First-principles data

Fe2 Mn1 (space group #12), ε<sub>biax</sub> = -2.4% in the (010) plane by GGA-PBEsol => computed E<sub>gap</sub> 0.00 eV